Simulation summary

At the DFT-r2SCAN level, CdMg2S2Se (space group Cmc21) shows a formation energy of -1.3 eV/atom.

According to AM05, Pb substituting for Mg in MgTi4InC2 (space group P-6m2) (1 in 4) has a density of states within about 0.4 eV of the Fermi level of 0.546 states/eV per atom.

According to LAK, Ca_i^0 in VCaRbCl6 (space group P312) (27-atom host supercell) has a net spin moment of the cell of 8 μB and a largest spin moment on one atom of 2.398 μB.

According to r2SCAN-L, CaBa2B2Se5S (space group P1) (remark: doubtful: it includes the strain energy of another functional's geometry) has a formation energy of -1.3 eV/atom.

According to PET-MAD-S 1.6 (machine-learned potential), Cd_Al in AlGaPAs (space group Pmm2) (substitution level 1/8) has a substitution energy of 1.5 eV.

At the DFT-HSE06 level, Sn_Sb in a sheet of SbSe2 (substitution level 1/12) (remark: doubtful: the step to a band edge, which was taken from another method's bands, may not hold here) shows a work function of 5.5 eV.

At the HISS level, AlCoRuHf (space group Imm2) shows a computed band gap of 0.9 eV.

According to AM05, V_Se^0 in AlAgSe2 (space group R-3m) (28-atom host supercell, chemical potentials taken from the elemental phases) has a formation energy of 2.0 eV.

At the DFT-r2SCAN level, CdRb2SbH (space group P21/m) shows a volume of 35 Å³/atom.

At the DFT-PBEsol level, Ni substituting for Ag (5-fold site) in Sr2PdAg3Sb4 (space group P-4m2) (6.67% Ni) shows a density of states within about 0.4 eV of the Fermi level of 0.389 states/eV per atom.

At the r2SCAN+D4 level, the (100) surface of InAl4P4As (space group Imm2) (7.9 Å film) shows an ionization energy of 5.7 eV.

At the DFT-HSE06 level, the (100) MoW2Nb2Ta surface (space group Cmmm) (9.6 Å thick layer) shows a computed band gap of 0.0 eV.

According to HSE12s, the (010) SnNb2Hf surface (space group P21/m) (7.2 Å thick layer) (remark: doubtful: it includes the strain energy of another functional's geometry) has a surface energy of 2.2 J/m2.

According to DFT-r2SCAN, Pd8NbTa3 (space group Immm) has a transverse speed of sound in a polycrystal of 2.134 km/s and an elastic Debye temperature of 285.6 K.

According to HISS, NiInO3 (space group R3c) has a computed band gap of 0.0 eV.

At the DFT-r2SCAN level, C substituting for Co (site 2 of 5) in FeCo9 (space group P-6m2) (11.1% C) shows a density of states within about 0.4 eV of the Fermi level of 0.722 states/eV per atom, a spin polarisation near the Fermi level of -60.81 %, a net spin moment of the cell of 15.37 μB and a largest spin moment on one atom of 2.875 μB.

At the DFT-r2SCAN level, the (10-10) AuPd2Ba surface (space group R-3m) (5.3 Å thick layer) shows a computed band gap of 0.0 eV.

At the DFT-r2SCAN level, Ga_In (site 2 of 2) in In3ZrSc12 (space group P4/mmm) (substitution level 1/6) shows a substitution energy of 0.2 eV.

At the DFT-HSE06 level, the (10-10) AlCoHf surface (space group P-62m) (17.7 Å thick layer) (remark: doubtful: it includes the strain energy of another functional's geometry) shows a surface energy of 2.3 J/m2.

At the DFT-PBEsol level, the (010) Hg4CdTe5 surface (space group Imm2) (11.5 Å thick layer) shows a surface energy of 0.2 J/m2.

At the r2SCAN+D3(BJ) level, RhSb3S8 (space group R-3m) shows a lattice constant a of 7.233 Å, a lattice constant c of 17.27 Å, a density of 4.615 g/cm³, a mean distance to the nearest neighbour of 2.477 Å and a mean spacing of the layers of 5.755 Å.

At the DFT-HSE06 level, Hf_Ca in AlPtCa (space group P4/nmm) (substitution level 1/8) shows a density of states within about 0.4 eV of the Fermi level of 0.396 states/eV per atom.

At the LAK level, Si_Pt^0 (site 4 of 4) in Pd3Pt4TiSi8 (space group Pm) (32-atom host supercell, chemical potentials taken from the elemental phases) (remark: doubtful: it includes the strain energy of another functional's geometry) shows a formation energy of 3.2 eV.

At the DFT-PBEsol level, the (11-20) TiSi2C3 surface (space group P3m1) (7.8 Å thick layer) shows a computed smallest direct gap of 0.755 eV.

At the r2SCAN+rVV10 level, an ultrathin sheet of SnZrS4 (space group Pmn21) (1L) shows a mean electron effective mass of 0.34 m_e.

At the DFT-r2SCAN level, Bi_Co in delafossite CoPdO2 (x_Bi = 25%) shows a lattice constant a of 2.985 Å, a lattice constant c of 18.09 Å, a mean distance from the doped site to its 6 nearest neighbours of 2.192 Å and a change in volume per atom of 13.72 %.

At the DFT-r2SCAN level, the (101) Al3Co2Fe surface (space group P4/mmm) (5.4 Å thick layer) shows a surface energy of 2.3 J/m2.

At the DFT-r2SCAN level, the (110) MnW2Ti surface (space group F-43m) (10.8 Å thick layer) shows a net magnetic moment of 0.3 μB/atom.

At the MS-PBEl level, Hf_Y^0 in HfY2N3 (space group I4/mmm) (30-atom host supercell, chemical potentials taken from the elemental phases) (remark: doubtful: it includes the strain energy of another functional's geometry) shows a formation energy of 0.0 eV.

At the DFT-r2SCAN level, V7Ba8O22 (space group R-3m) (remark: doubtful: the run may have ended in a false, metastable or unconverged electronic or spin state) shows a density of states within about 0.4 eV of the Fermi level of 0.193 states/eV per atom and a spin polarisation near the Fermi level of 87.40 %.

According to DFT-HSE06, FeCrNa6Si2C2O14 (space group Pm) (remark: not the ground state) has a largest spin moment on one atom of 3.942 μB.

At the DFT-PBEsol level, Zn3CdSe3Te (space group P3m1) shows a lowest optical phonon at the zone centre (negative if imaginary) of 26.76 cm⁻¹.